First-principles data

Measurements on Al5NaO12Ti2 (Pbam) find a density of 3.6 g/cm³ (single crystal, X-ray density, Weissenberg X-ray diffraction). Within r2SCAN, Al₅NaO₁₂Ti₂ (Pbam) is found to have a crystallographic density Dx of 3.64 g/cm^3, an energy above the lowest-energy combination of other phases of -6 meV atom⁻¹ and a cohesive energy of 6.36 eV per atom.

NaVF6 (P312) was studied in r2SCAN, where its crystallographic density Dx equals 2.84 g/cm^3, its energy above the lowest-energy combination of other phases equals -98 meV atom⁻¹ and its cohesive energy equals 4.41 eV per atom.

HfZr3Sb2 (P-4m2) was studied in PBEsol, where its crystallographic density Dx equals 8.83 g/cm^3 and its total density of states (TDOS) at EF equals 0.62 per eV per atom.

C₂N₃NbSc₂Ti₂ (R3̄m) was studied in PBEsol, where its crystallographic density Dx equals 5.48 g/cm^3 and its total density of states (TDOS) at EF equals 0.24 per eV per atom.

Within r2SCAN+rVV10, H₃AsO₃ (arsenious acid) (R3̄) is found to have a crystallographic density Dx of 2.93 g/cm^3, an energy above the lowest-energy combination of other phases of 40 meV atom⁻¹ and a cohesive energy of 3.77 eV per atom.

AlCu₂RuSi (P4mm) was studied in r2SCAN, where its crystallographic density Dx equals 7.68 g/cm^3, its energy above the lowest-energy combination of other phases equals 44 meV atom⁻¹, its cohesive energy equals 4.85 eV per atom and its total density of states (TDOS) at EF equals 0.21 per eV per atom.

O₃P₂S₂ (Ccc2) was studied in r2SCAN+rVV10, where its crystallographic density Dx equals 2.07 g/cm^3 and its cohesive energy equals 4.46 eV per atom.

F₆PbRa₂ (Immm) was studied in r2SCAN, where its crystallographic density Dx equals 7.07 g/cm^3, its energy above the lowest-energy combination of other phases equals 13 meV atom⁻¹ and its cohesive energy equals 4.78 eV per atom.